When an O atom (neighbours Ga at 1.87 Å (which has 5 O), Zn at 1.91 Å (4 O), In at 2.10 Å (5 O); 2.56 Å from the defect) at interstitial H (charge -1; as H on metal; nearest metals Zn at 1.6 Å, In at 2.0 Å, Zn at 2.5 Å, Zn at 2.5 Å and Ga at 3.0 Å) in InGaZnO4 in the amorphous state is calculated with r²SCAN (remark: such values missed their lab check; a learned potential made the glass; usually not the lowest form at this charge), the oxygen-17 quadrupolar coupling C_Q is 4.25 MHz and the quadrupole asymmetry parameter η is 0.72.
We ran r²SCAN on an O atom (bonded to 4 Zn; 3.58 Å from the defect) at interstitial H (charge -1; as a hydroxyl; nearest metals Zn at 2.5 Å, In at 2.5 Å, Zn at 2.6 Å, Zn at 2.6 Å and In at 2.7 Å) in amorphous mixed oxide of indium, gallium and zinc in the atomic proportions 1:1:4 (remark: such values missed their lab check; a learned potential made the glass; it may ionize in a larger cell; metals trap two of the electrons, and in HSE06 such forms are almost never as stable as charge +1; includes a lasting rearrangement of the glass) and found that its oxygen-17 quadrupolar coupling C_Q is 2.51 MHz and its quadrupole asymmetry parameter η is 0.87.
When an O atom (bonded to 1 In, 1 Ga and 2 Zn at 1.86 to 2.26 Å) in amorphous mixed oxide of indium, gallium and zinc in the atomic proportions 1:1:2 (defect-free, quenched sample 2) is calculated with r²SCAN (remark: such values missed their lab check; a learned potential made the glass), the oxygen-17 quadrupolar coupling C_Q is -3.47 MHz and the quadrupole asymmetry parameter η is 0.63.
When an O atom (bonded to 3 In and 1 Zn at 2.07 to 2.24 Å) in In-Zn-O in the amorphous phase (In:Zn at. ratio 2:1) (defect-free, quenched sample 1) is calculated with LAK on r2SCAN geometries (remark: such values missed their lab check; a learned potential made the glass), the oxygen-17 quadrupolar coupling C_Q is -1.24 MHz.
We ran HSE06 on r2SCAN geometries on an O atom (bonded to 2 In and 1 Zn at 1.94 to 2.14 Å) in amorphous In-Ga-Zn oxide (In:Ga:Zn = 3:1:1) (defect-free, quenched sample 1) (remark: such values missed their lab check; a learned potential made the glass) and found that its oxygen-17 quadrupolar coupling C_Q is -5.33 MHz.
When an O atom (bonded to 1 In and 3 Zn; 2.82 Å from the defect) at an O vacancy holding two H (charge +2; as one H on metal and a hydroxyl; the missing O was bonded to 1 In and 3 Zn; nearest metals Zn at 2.0 Å, Zn at 2.3 Å, Zn at 2.4 Å, In at 2.4 Å and Zn at 3.2 Å) in In-Zn-O in the amorphous phase (In:Zn at. ratio 1:3) is calculated with LAK on r2SCAN geometries (remark: such values missed their lab check; a learned potential made the glass), the oxygen-17 quadrupolar coupling C_Q is 1.44 MHz.
We ran HSE06 on r2SCAN geometries on an O atom (bonded to 2 In and 1 Zn at 1.90 to 2.06 Å) in amorphous mixed oxide of indium, gallium and zinc in the atomic proportions 3:1:2 (defect-free, quenched sample 1) (remark: such values missed their lab check; a learned potential made the glass) and found that its oxygen-17 quadrupolar coupling C_Q is 5.60 MHz.
We ran LAK on r2SCAN geometries on an O atom (bonded to 1 In and 2 Ga; 2.81 Å from the defect) at interstitial H (charge -1; as H on metal; nearest metals Ga at 1.6 Å, In at 2.5 Å, Ga at 3.0 Å, Ga at 3.2 Å and Ga at 3.5 Å) in In-Ga-O in the amorphous phase (In:Ga at. ratio 1:5) (remark: such values missed their lab check; a learned potential made the glass; usually not the lowest form at this charge) and found that its oxygen-17 quadrupolar coupling C_Q is 5.77 MHz.